DFT results

sX-LDA predicts that the (11-20) face of MgHgI2 (R-3m, #166) (6.1 Å thick) has a calculated smallest direct gap of 2.958 eV.